Calculated properties

Nb2Co3Cu (space group Ama2), (110) surface, 8.5 Å film
functional: HSE06
remark: doubtful: it includes the strain energy of another functional's geometry
surface energy σ: 2.32 J/m^2

MgLaSc2Pd4 (space group R-3m), (11-20) surface, 11.4 Å film
functional: BEEF-vdW
remark: doubtful: it includes the strain energy of another functional's geometry
surface energy σ: 1.13 J/m^2

HfTiNi2 (space group R-3m), (11-20) surface, 8.3 Å film
functional: PET-OMat-S (machine-learned potential)
surface energy σ: 1.77 J/m^2

Bi1 Pt2 Sn1 (space group P-6m2), (11-20) surface plane, 6.4 Å thick film
functional: HSE12s
remark: doubtful: it includes the strain energy of another functional's geometry
surface energy σ: 0.89 J/m^2

ordered Mg0.4Zn0.6Se (space group I-4m2), (100) surface plane, 6.1 Å thick film
functional: r2SCAN
surface energy σ: 0.50 J/m^2

Mg1 O5 Si2 (space group Cmcm), (001) surface plane, 9.6 Å thick film
functional: r2SCAN+D3(BJ)-ATM
surface energy σ: 1.08 J/m^2

YCu4Zn2 (space group I4/mmm), (100) surface, 12.7 Å film
functional: r2SCAN
surface energy σ: 1.55 J/m^2

ordered In0.6Al0.4P (space group Cm), (010) surface plane, 4.0 Å thick film
functional: PET-MAD-S 1.6 (machine-learned potential)
surface energy σ: 0.67 J/m^2

Ag3 Rb1 Te2 (space group C2/m), (110) surface plane, 13.0 Å thick film
functional: PBEsol
surface energy σ: 0.30 J/m^2

B4 Fe3 (space group Immm), (010) surface plane, 7.4 Å thick film
functional: PET-OMat-S (machine-learned potential)
surface energy σ: 2.70 J/m^2

MgBe2N2 (space group P-3m1), (10-11) surface, 6.8 Å film
functional: HSE06
surface energy σ: 1.17 J/m^2

Cd1 H1 K2 Sb1 (space group P21/m), (100) surface plane, 7.1 Å thick film
functional: LDA
surface energy σ: 0.25 J/m^2

Ag4 Zn5 (space group I4/mmm), (100) surface plane, 12.4 Å thick film
functional: LDA
remark: doubtful: it includes the strain energy of another functional's geometry
surface energy σ: 1.68 J/m^2

Ag2 Sc1 Y3 (space group P4/mmm), (101) surface plane, 13.6 Å thick film
functional: HSE06
remark: doubtful: it includes the strain energy of another functional's geometry
surface energy σ: 1.11 J/m^2

Pt2 Ti1 (space group Immm), (010) surface plane, 7.5 Å thick film
functional: LDA
remark: doubtful: it includes the strain energy of another functional's geometry
surface energy σ: 3.16 J/m^2

Al1 Ba1 Ge1 Zn2 (space group I4mm), (100) surface plane, 13.3 Å thick film
functional: r2SCAN+SOC
surface energy σ: 0.81 J/m^2

Br1 I1 Pb1 (space group Pnma), (010) surface plane, 11.2 Å thick film
functional: PET-MAD-S 1.6+D3(BJ) (machine-learned potential)
surface energy σ: 0.32 J/m^2

FeCo2Ni2 (space group R3m), (11-20) surface, 6.1 Å film
functional: PBEsol
surface energy σ: 2.75 J/m^2

Hf2 In1 Pt2 Sb1 (space group I-42d), (110) surface plane, 6.7 Å thick film
functional: PBEsol
surface energy σ: 1.88 J/m^2

Ca5Ag4Zn (space group P4/mmm), (101) surface, 3.6 Å film
functional: r2SCAN
surface energy σ: 0.80 J/m^2

Cd4 Hg1 S4 Te1 (space group Cm), (010) surface plane, 6.3 Å thick film
functional: PBEsol
surface energy σ: 0.37 J/m^2

Au2 Ba1 Ga1 Ge1 (space group P4/nmm), (100) surface plane, 4.6 Å thick film
functional: HSE06
remark: doubtful: it includes the strain energy of another functional's geometry
surface energy σ: 0.63 J/m^2

tungsten hemiboride (space group I4/mcm), (101) surface plane, 3.6 Å thick film
functional: PBEsol
surface energy σ: 3.59 J/m^2

MgSnN2 (space group I-42d), (110) surface, 8.5 Å film
functional: TPSS
remark: doubtful: it includes the strain energy of another functional's geometry
surface energy σ: 1.68 J/m^2